First-principles data

## the reaction Mo(PhEt)* + O* → Mo* + cyclo[C(CH2CH3)(O)CHCHCHCHCH]* on Mo(321), PhEt: ethylbenzene
RPBE//rev-vdW-DF2 results
remark: the saddle is only one stage's, and another may be higher; the barrier may be too low, as DFT didn't follow the whole path; DFT didn't follow the whole path
activation barrier from the separately adsorbed reactants: 2.39 eV

## cyclo[C(C(CH₃)₂)CHCHC(CH₃)CHCH](ads) + O(ads) → cyclo[C(C(CH₂)(CH₃))CHCHC(CH₃)CHCH](ads) + OH(ads) on Ru(0001)
r2SCAN+rVV10//rev-vdW-DF2 results
remark: the same calculation in rev-vdW-DF2 missed its lab check
activation barrier from the separately adsorbed reactants: 1.56 eV

## elementary step CH₂CHCHCH₂* + O* → CH₂CHCHCH* + OH* on Rh(111)
optB88-vdW//rev-vdW-DF2 results
remark: the same calculation in rev-vdW-DF2 missed its lab check
activation barrier from the separately adsorbed reactants: 1.54 eV

## reaction Ir(MeCp)(cod)* + O* → Ir(cyclo[C(CH2)CHCHCHCH])(cod)* + OH* on Ir(111), cod: 1,5-cyclooctadiene
r2SCAN+rVV10//rev-vdW-DF2 results
remark: the same calculation in rev-vdW-DF2 missed its lab check
activation barrier from the separately adsorbed reactants: 1.12 eV

## elementary step WOCl₄* + H* → WOCl₃* + HCl* on W(110)
rev-vdW-DF2 results
remark: this method missed its lab check; the barrier may be far too high, as the path may not begin at the reactant's lowest pose; only an estimate, as no saddle converged
activation barrier from the separately adsorbed reactants: 2.07 eV